First-principles data

## pristine AlN(10-10), ordered monolayer of the carboxylic acid C13H10O2 (R-COOH → RCOO* + H*, R = biphenyl-4-yl, H* on a surface anion), 2.59 molecules per nm², 2 per cell
rev-vdW-DF2 results
mean count of surface attachment bonds: 2 per molecule
average adsorbate–substrate bond length d(O–Al): 1.88 Å

## clean wz-ZnO(10-10) surface, ordered monolayer of the thiol C6H6S (R-SH → RS* + H*, R = phenyl, H* on a surface anion), 3.98 molecules per nm², 2 per cell
rev-vdW-DF2 results
mean count of surface attachment bonds: 2 per molecule
average adsorbate–substrate bond length d(S–Zn): 2.46 Å

## bare Rh(111), ordered monolayer of the carboxylic acid C7HF5O2 (R-COOH → RCOO* + ½ H2, R = pentafluorophenyl), 3.22 molecules per nm², 2 per cell
rev-vdW-DF2 results
mean count of surface attachment bonds: 2 per molecule
average adsorbate–substrate bond length d(O–Rh): 2.08 Å

## pristine (100) facet of Cu, ordered monolayer of the carboxylic acid C7HF5O2 (R-COOH → RCOO* + ½ H2, R = pentafluorophenyl), 3.16 molecules per nm², 2 per cell
rev-vdW-DF2 results
mean count of surface attachment bonds: 3 per molecule
average adsorbate–substrate bond length d(O–Cu): 2.07 Å

## bare WC(0001), ending in W, ordered monolayer of the carboxylic acid C7H6O2 (R-COOH → RCOO* + ½ H2, R = phenyl), 3.9 molecules per nm², 2 per cell
rev-vdW-DF2 results
remark: a carboxylate has bent over, and binds through its carbon too; a ring has leant over, and binds through its carbons
mean count of surface attachment bonds: 6 per molecule
average adsorbate–substrate bond length d(O–W): 2.06 Å
average adsorbate–substrate bond length d(C–W): 2.44 Å

## uncovered (110) surface of GeO2 with the rutile structure, ordered monolayer of the phosphonic acid C6H7O3P (R-PO(OH)2 → RPO3H* + H*, R = phenyl, H* on a surface anion), 2.8 molecules per nm², 1 per cell
rev-vdW-DF2 results
remark: sensitive to the slab's thickness
mean count of surface attachment bonds: 2 per molecule
average adsorbate–substrate bond length d(O–Ge): 1.97 Å

## pristine GaN(10-10), ordered monolayer of the amine C6H7N (R-NH2 → RNH2*, R = phenyl), 4.06 molecules per nm², 2 per cell
rev-vdW-DF2 results
remark: protons moved, so the layer isn't quite the equation's product
mean count of surface attachment bonds: 1.5 per molecule
average adsorbate–substrate bond length d(N–Ga): 1.94 Å
bond length between the molecule's anchoring C atom and the substrate Ga: 2.25 Å

## pristine (0001) facet of Re, ordered monolayer of the thiol C6H6S (R-SH → RS* + ½ H2, R = phenyl), 3.81 molecules per nm², 2 per cell
rev-vdW-DF2 results
remark: a ring has leant over, and binds through its carbons
mean count of surface attachment bonds: 5.5 per molecule
average adsorbate–substrate bond length d(C–Re): 2.43 Å
average adsorbate–substrate bond length d(S–Re): 2.52 Å